Calculated properties

PET-OMat-S (machine-learned potential) predicts that TaNi in #63 has a lowest optical phonon at the zone centre (negative if imaginary) of 95.93 cm⁻¹.
r2SCAN predicts that In4Al2PSb5 in #156 (on the lattice of Ga4Al2PSb5) has a mean distance to the nearest neighbour of 2.585 Å and a mean distance from the In site to its 4 nearest neighbours of 2.660 Å.
HSE06 predicts that Sn3TeSe5 in #146 (-0.75% biaxial strain in the (0001) plane) has a calculated smallest direct gap of 1.188 eV.
HSE06 predicts that Cs3AsS3 in #160 has a calculated band gap of 3.16 eV.
r2SCAN gives HfCdGa2 in #12 a volume of 17.9 Å³/atom.
TM predicts that ordered GeS1.5Se0.25Te0.25 in #160 has a density of states within about 0.4 eV of the Fermi level of 0.273 states/eV per atom.
LDA predicts that Hf2PdAl3 in #166 has a density of states within about 0.2 eV of the Fermi level of 0.909 states/eV per atom.
PET-MAD-S 1.6 (machine-learned potential) gives Nb4TiMo3 in #123 a formation energy of -0.09 eV/atom.